Calculated properties

compound; system; method; remark; result
C₂H₄ adsorbed on the bare (111) facet of Ir; non-dissociative adsorption, θ = 0.98 nm⁻²; r2SCAN+rVV10; -; "net atoms-in-molecules (Bader) charge on the adsorbate -0.12 e; adsorbate-induced work function change -0.42 eV"
additional F adatom on Mo(110) already carrying 3.6 F atoms/nm²; 1.12 nm² of surface per periodic cell; rev-vdW-DF2; -; "net QTAIM charge on the adsorbate -0.70 e; change in work function due to adsorption 0.22 eV; highest harmonic vibrational frequency of the adsorbate 397 cm⁻¹"
NH₃ adsorbed on the clean InAs(110) surface; non-dissociative adsorption, θ = 0.64 nm⁻²; r2SCAN+rVV10; -; "net atoms-in-molecules (Bader) charge on the adsorbate 0.08 e; adsorption-induced vacuum level shift -0.41 eV"
Ru(C₂H₅)(CO)₂ on the (101̄5) surface of ruthenium; -; rev-vdW-DF2; -; "net QTAIM charge on the adsorbate -0.85 e; ΔWF on adsorption, 1.35 nm² per adsorbate -0.04 eV; highest harmonic vibrational frequency of the adsorbate 2956 cm⁻¹"
B₂H₆ adsorbed on α-cristobalite SiO₂(101) with 4.9 Si-CH₃ per nm²; non-dissociative adsorption, θ = 0.61 nm⁻²; r2SCAN+rVV10; -; "net atoms-in-molecules (Bader) charge on the adsorbate 0.00 e; adsorption-induced vacuum level shift -0.01 eV"
Ti(CH3)(NH)Cl3 adsorbed on N/Ti-terminated TiN(100); -; rev-vdW-DF2; -; "net QTAIM charge on the adsorbate -1.36 e; ΔWF on adsorption, 1.07 nm² per adsorbate 1.64 eV; highest harmonic vibrational frequency of the adsorbate 3415 cm⁻¹"
O2 adsorbed on Rh(111) precovered with 1.9 (Cp) per nm²; 1.57 nm² cell; rev-vdW-DF2; -; "net QTAIM charge on the adsorbate -0.85 e; change in work function due to adsorption 0.16 eV; highest harmonic vibrational frequency of the adsorbate 648 cm⁻¹"
O₃ on the unhydroxylated, clean rutile TiO₂(110) slab; non-dissociative adsorption, θ = 0.87 nm⁻²; r2SCAN+rVV10; the gap nearly closes, so it's sensitive to the cell and method; "net atoms-in-molecules (Bader) charge on the adsorbate -0.16 e; adsorption-induced vacuum level shift -0.24 eV"
SiMe2Cl2 adsorbed on fluorinated α-Al2O3(0001), with 15.3 bridging F per nm²; non-dissociative adsorption, θ = 0.73 nm⁻²; r2SCAN+rVV10; -; "net atoms-in-molecules (Bader) charge on the adsorbate 0.02 e; adsorption-induced vacuum level shift -0.34 eV"
aniline adsorbed on bare RuAl(110); non-dissociative adsorption, θ = 1.00 nm⁻²; r2SCAN+rVV10; -; "net atoms-in-molecules (Bader) charge on the adsorbate -0.61 e; adsorbate-induced work function change -1.24 eV"
acetic acid adsorbed on β-Si3N4(0001) with 6.0 F and 6.0 NH per nm²; non-dissociative adsorption, θ = 0.67 nm⁻²; r2SCAN+rVV10; -; "net atoms-in-molecules (Bader) charge on the adsorbate 0.03 e; adsorption-induced vacuum level shift -0.41 eV"
tBuNH2 adsorbed on bare Si(100), with buckled dimers (p(2×2)); non-dissociative adsorption, θ = 0.85 nm⁻²; r2SCAN+rVV10; -; "net atoms-in-molecules (Bader) charge on the adsorbate -0.03 e; adsorption-induced vacuum level shift -1.15 eV"
CHC(C)OH adsorbed on Cu(111); -; rev-vdW-DF2; -; "net QTAIM charge on the adsorbate -0.90 e; ΔWF on adsorption, 0.9 nm² per adsorbate -0.22 eV; highest harmonic vibrational frequency of the adsorbate 3587 cm⁻¹"
AlMe2Cl adsorbed on a free sheet of graphene; non-dissociative adsorption, θ = 0.77 nm⁻²; r2SCAN+rVV10; -; "net atoms-in-molecules (Bader) charge on the adsorbate 0.00 e; adsorbate-induced work function change 0.23 eV"
C₂H₄ adsorbed on the bare (0001) facet of Co; non-dissociative adsorption, θ = 1.19 nm⁻²; r2SCAN+rVV10; -; "net atoms-in-molecules (Bader) charge on the adsorbate -0.45 e; adsorbate-induced work function change -0.72 eV; adsorbate magnetic moment, Hirshfeld spin analysis, magnitude 0.12 Bohr magnetons"
OH adsorbed on the Si-terminated CoSi₂(111) surface; -; rev-vdW-DF2; -; "net QTAIM charge on the adsorbate -0.79 e; ΔWF on adsorption, 1.12 nm² per adsorbate -0.08 eV; highest harmonic vibrational frequency of the adsorbate 3675 cm⁻¹"